{"formula": "a-Zr0.65Y0.21La0.14O1.82", "xc": "DFT-r2SCAN", "remark": "a learned potential made the glass", "zero-frequency dielectric constant": 23.4}
{"formula": "a-As-Se-Te (40 at.% Se and 20 at.% Te, balance As)", "xc": "r2SCAN with HSE06's shift", "remark": "a learned potential made the glass; this method failed a lab check: Tauc gap, between like materials", "calculated Tauc gap energy ET [eV]": 1.12}
{"formula": "amorphous H44Si27C24N5 at 2.142 g/cm³", "xc": "DFT-r2SCAN", "remark": "a learned potential made the glass", "zero-frequency dielectric constant": 6.58}
{"formula": "amorphous hafnium yttrium strontium oxide (Hf0.7Y0.23Sr0.07O1.815)", "xc": "r2SCAN+rVV10", "remark": "a learned potential made the glass", "mass density ρm [g cm⁻³]": 8.214, "elastic modulus (E) [GPa]": 127, "avg. CN of cations": 6.48, "mean bond distance [Å]": 2.197, "formation energy E_f [eV/atom]": -3.75}